Task: estimate the r2SCAN meta-GGA result for an O atom (bonded to 2 Ga and 1 Zn; to 1 In, 2 Ga and 2 Zn without the defect; 2.43 Å from the defect) at an O vacancy (charge 0; the missing O was bonded to 1 In and 3 Ga; nearest metals Ga at 1.8 Å, Ga at 2.3 Å, Ga at 2.3 Å, In at 2.4 Å and Ga at 3.6 Å) in InGaZnO4 in the amorphous phase (remark: not checked against measurements; a learned potential made the glass; it may ionize in a larger cell; with the core hole its sign may differ).
Answer: initial-state O 1s core-level binding energy shift relative to the O average in the defect-free film 0.19 eV and change in the atom's initial-state O 1s binding energy on introducing the defect 0.28 eV

Task: estimate the r2SCAN meta-GGA result for an O atom (bonded to 2 In and 2 Zn; 2.83 Å from the defect) at an O vacancy holding two H (charge +2; as one H on metal and a hydroxyl; the missing O was bonded to 2 In and 1 Zn; nearest metals Zn at 1.9 Å, In at 2.0 Å, In at 2.3 Å, In at 3.2 Å and In at 3.4 Å) in amorphous In-Zn mixed oxide with a molar In-to-Zn ratio of 1:1 (remark: not checked against measurements; a learned potential made the glass; without the cell's charged background, about 0.2 eV higher per unit of positive charge; with the core hole its sign may differ).
Answer: initial-state O 1s core-level binding energy shift relative to the O average in the defect-free film 0.56 eV and change in the atom's initial-state O 1s binding energy on introducing the defect 0.21 eV